## cubic In2O3
LAK results
enthalpy of formation: -1.97 eV/atom
experiment: formation enthalpy -930.9 kJ/mol (298 K)